Calculated properties

aqueous-phase Ti–O bond breaking by the OH⁻ anion in titanium silicate modeled by the Ti(OH)3-OSi(OH)3 cluster, 1 M etchant, +3 explicit H2O, hydrolytic cleavage by B3LYP-D4/C-PCM (remark: this method missed its lab check; the vibrations don't confirm a saddle; the metal has fewer neighbors than in many solids, so may react far more easily than its film; the metal may hold too few waters; ωB97M-V's barriers on metals are below measured ones; forms with a further bridge, which can be much lower, were left out) => Gibbs energy rise at 25 °C (between the two points that set ωB97M-V's barrier) 46.0 kJ/mol
orthorhombic HfNiGe (Pnma, #62), r²SCAN geometry, b < a < c setting by PBEsol + Boltzmann transport with a constant relaxation time (remark: the same calculation in r2SCAN missed its lab check on Hall coefficients for a constant mean free path; so anisotropic that a polycrystal's value can lie far from the mean) => ordinary weak-field Hall coefficient at 295 K (negative if electron-like) (field along a) -124 ×10⁻¹⁰ m³/C, ordinary weak-field Hall coefficient at 295 K (negative if electron-like) (field along b) 20.8 ×10⁻¹⁰ m³/C, ordinary weak-field Hall coefficient at 295 K (negative if electron-like) (field along c) 97.2 ×10⁻¹⁰ m³/C, ordinary weak-field Hall coefficient at 295 K (negative if electron-like) (averaged over directions) -1.88 ×10⁻¹⁰ m³/C